DFT results

## alpha-quartz SiO$_2$ in P3$_2$21, #154, phosphorus-on-silicon substitution adjacent to a boron-on-silicon substitution ($\mathrm{P_{Si}}$–$\mathrm{B_{Si}}$), defect charge 0, C1 point symmetry
DFT-r2SCAN results
average B–O bond length over 3 bonds to the defect B: 1.375 Å
smallest bond length r(P–O) at the defect centre: 1.461 Å
total spin moment m$_{spin}$: 0 μ_B